Calculated properties

compound & system & method & remark & ¹⁷O NMR quadrupolar coupling parameter C_Q [MHz] & EFG asymmetry parameter η \\
\hline
InGaZnO4 (amorphous, low density, 5.24 g/cm³) & O atom (bonded to 2 In and 1 Ga; 3.04 Å from the defect) at an O vacancy holding one H (charge -1; as H on metal; the missing O was bonded to 2 In and 1 Ga; nearest metals In at 1.6 Å, In at 2.0 Å, In at 2.9 Å, In at 3.5 Å and Ga at 3.5 Å) & r2SCAN & such values missed their lab check; a learned potential made the glass; metals trap two of the electrons, and in HSE06 such forms are almost never as stable as charge +1 & 3.64 & 0.28 \\